* monoclinic As2Se3 in #14, interstitial F atom: r²SCAN+rVV10 distance from the F atom to its nearest neighbour, As (charge +1) 1.75 Å, distance from the F atom to its nearest neighbour, As (charge -1) 1.89 Å